Computed values

Formula; Symmetry; Theory; Remark; Result
MnFe3Al2B4; Cm; SevenNet-l3i5 (machine-learned potential); -; "aggregate shear-wave velocity VS 4.023 km/s; Debye characteristic temperature from elastic data 640.0 K"
UVC2; Pnma; PBEsol+SOC; doubtful: the average over energy may be far from the value at the Fermi level itself, and can even change the other way; electronic density of states near the Fermi level (within about 0.4 eV) 1.125 states/eV per atom